First-principles data

Formula & Symmetry & System & Functional & Remark & Result \\
\hline
Sc$_{6}$S$_{2}$Se$_{2}$Te$_{5}$ & #12 & under an applied pressure of 0.5 GPa & r²SCAN+D3(BJ) & - & calculated E$_{g}$ (direct) 0.939 eV \\
KGaGeO4 & C2 & - & SCAN & doubtful: it includes the strain energy of another functional's geometry & energy relative to the I$\bar{4}$ ordering with 100% unlike pairs 27.60 meV per atom \\